First-principles data

EuBaSi2O6 (space group #4) by r2SCAN meta-GGA -> volume 15.1 Å³ per atom
La2NiO4 (space group I4/mmm) by r²SCAN linear response, Monte Carlo -> Néel temperature by linear response 259 K; vs observed: La2NiO4 (phase not stated): Néel temperature = 325 K